Simulation summary

When the Si-Y pair (Si<sub>Al</sub>–Y<sub>Al</sub>) in AlN (defect charge -1, C1 point symmetry) is calculated with HSE06 at r2SCAN's lattice, the ⟨d(Si–N)⟩ over 3 N neighbors of the defect Si is 1.822 Å.